Simulation summary

Within B3LYP-D4/C-PCM, the first transition state in the aqueous cleavage of the Si-O bond of Si(NH2)2(OH)-OSiH3 (a cluster model of silicon oxynitride) by acid hydrolysis with H3O⁺ (3 further explicit waters, etchant at 1 mol/L, associative path; at this point: Si-O forms) is found to have a Si–O distance to the leaving group of 1.622 Å, a modulus of the imaginary frequency ω_i of 131 cm⁻¹, an incipient Si–O bond length of 2.294 Å and an entering group–reaction centre–leaving group angle of 86 deg.
Within ωB97X-D3(BJ), the gas-phase protolysis SiH2I2 + CH3OH → SiHI2OCH3 + H2 is found to have a r(Si–O) for the bond formed in the first product of 1.62 Å, a MBO of the newly formed Si–O bond in product 1 of 1.27, a q_Si (Hirshfeld, product 1) of 0.32 e, an interatomic distance for the second product's new H-H bond of 0.76 Å and a Mayer bond order of the new H-H bond in the second product of 1.00.
the second intermediate in the aqueous cleavage of the Si-O bond of Si(CH=CH2)(OH)2-OSiH3 (a cluster model of a low-k film or a silane's monolayer) by H3PO4 (3 further explicit waters, etchant at 1 mol/L, associative path; at this point: adduct) was studied in B3LYP-D4/C-PCM, where its Si–O distance to the leaving group equals 2.006 Å.
the second transition state in the aqueous cleavage of the Si-O bond of Si(C2H5)(OH)2-OSiH3 (a cluster model of a low-k film or a silane's monolayer) by acid hydrolysis with H3O⁺ (3 further explicit waters, etchant at 1 mol/L, associative path; at this point: Si-O breaks and H transfer) was studied in B3LYP-D4/C-PCM, where its Si–O distance to the leaving group equals 2.136 Å and its modulus of the imaginary frequency ω_i equals 518 cm⁻¹.